First-principles data

With PBEsol (partly with r²SCAN force constants) + T-matrix and Boltzmann transport, we obtain for substitutional lead on the carbon site in 3C-SiC (charge state +3, 3 unpaired electrons, free-carrier scattering neglected, defect concentration 1 × 10²⁰ cm⁻³) (remark: the same calculation in r2SCAN missed its lab check on dopants that give free carriers; leaves out scattering by the defect's spin or reorientation; from a small supercell, whose images affect the defect strongly) a κL (300 K, defect mass perturbation only) of 151 W m-1 K-1.